Computed values

Crystal, Space group, Functional, 3p orbital population per Al atom (occupied states), 5s orbital population per Sn atom (occupied states), Mean energy of the filled tin 5s states measured from the valence band edge [eV], 5p orbital population per Sn atom (occupied states), 3p orbital population per S atom (occupied states), Mean energy of the filled sulfur 3p states measured from the valence band edge [eV]
Al2SnS4, Cccm, r²SCAN, 1.6, 1.9, -5.16, 1.4, 4.7, -2.60